Calculated properties

Pt3Te8 (P-3m1), (0001) surface; DFT-r2SCAN; vacuum work function 4.80 eV
Sr15Cu32MgO32 (C2); B3LYP; heat of formation -1.60 eV per atom